{"compound": "GaBNP", "space_group": "P3m1", "method": "PBE", "ω_max(Γ) of the simulation cell [cm^-1]": 857.8}
{"compound": "Al₂GaScSiO₈", "space_group": "No. 8", "method": "SevenNet-0 (machine-learned potential)", "ω_max(Γ) of the simulation cell [cm^-1]": 851.4}
{"compound": "ordered Si₀.₅Sn₀.₁₂₅Ge₀.₃₇₅", "space_group": "No. 215", "method": "GFN1-xTB (tight binding)", "ω_max(Γ) of the simulation cell [cm^-1]": 343.8, "energy relative to the composition-weighted average of SiGe and SiSn in their F4̄3m forms [meV atom⁻¹]": -83.08}
{"compound": "Ba₃NP", "space_group": "No. 221", "method": "vdW-DF-cx", "ω_max(Γ) of the simulation cell [cm^-1]": 396.9}
{"compound": "Cr₃Ag₂SeS₅Te", "space_group": "No. 143", "method": "MACE-MPA-0 (machine-learned potential)", "ω_max(Γ) of the simulation cell [cm^-1]": 392.1}
{"compound": "Hf2Sn3S5Se5", "space_group": "P3m1", "method": "PET-OMat-S+D3(BJ) (machine-learned potential)", "ω_max(Γ) of the simulation cell [cm^-1]": 329.2}
{"compound": "AlInCs₂Br₄Cl₂", "space_group": "No. 139", "method": "PBEsol", "ω_max(Γ) of the simulation cell [cm^-1]": 351.6}
{"compound": "VGaSr₂O₆", "space_group": "No. 225", "method": "PBEsol", "ω_max(Γ) of the simulation cell [cm^-1]": 805.6}
{"compound": "ordered GeSe₀.₂₅S₀.₇₅", "system": "2D sheet", "method": "PBE", "ω_max(Γ) of the simulation cell [cm^-1]": 321.0, "E_mix (reference: GeSe and GeS sheets of the same type) [meV atom⁻¹]": 4.707}
{"compound": "Tl₃AsSe₂S", "space_group": "No. 8", "method": "PET-OMat-S (machine-learned potential)", "ω_max(Γ) of the simulation cell [cm^-1]": 328.7, "energy relative to the composition-weighted average of Tl₃AsSe₃ and Tl₃AsS₃ in their R3m forms [meV atom⁻¹]": 0.583}
{"compound": "β-SiC", "method": "r2SCAN", "ω_max(Γ) of the simulation cell [cm^-1]": 833.3}
{"compound": "MnZnS2", "space_group": "P4/mmm", "method": "PET-OMat-S (machine-learned potential)", "ω_max(Γ) of the simulation cell [cm^-1]": 260.4, "energy relative to the composition-weighted average of MnS and ZnS in their Fm3̄m forms [meV atom⁻¹]": -3.339}
{"compound": "HfSiS", "space_group": "No. 129", "method": "PET-OMat-S+D3(BJ) (machine-learned potential)", "ω_max(Γ) of the simulation cell [cm^-1]": 417.6}
{"compound": "AlLuO₃", "space_group": "No. 161", "method": "r2SCAN", "ω_max(Γ) of the simulation cell [cm^-1]": 773.7}
{"compound": "rock-salt LiCl", "method": "PBE", "ω_max(Γ) of the simulation cell [cm^-1]": 210.4}
{"compound": "Ga₃Au₃Sb₂", "space_group": "No. 25", "method": "PET-OMAD-S (machine-learned potential)", "ω_max(Γ) of the simulation cell [cm^-1]": 207.3}